Calculated properties

According to HSE06 on r²SCAN geometries, a Zn atom (neighbours O at 1.94, 1.96 and 1.97 Å; nearest metal Zn at 2.69 Å; 2.0 Å from the defect) at an O vacancy (charge +1; the missing O was bonded to 4 Zn; nearest metals Zn at 1.7 Å, Zn at 2.0 Å, Zn at 2.4 Å, Zn at 2.5 Å and Zn at 3.4 Å) in amorphous In-Zn oxide (In:Zn = 1:3) (remark: not checked against measurements; a learned potential made the glass; the isotropic part lacks core polarization; this form is never the stable one in HSE06) has an a_iso(⁶⁷Zn) of 177 MHz, a principal ⁶⁷Zn hyperfine coupling constant of smallest magnitude of 166 MHz, an intermediate-magnitude ⁶⁷Zn A-tensor principal component of 169 MHz and a principal ⁶⁷Zn HFCC (largest in magnitude) of 194 MHz.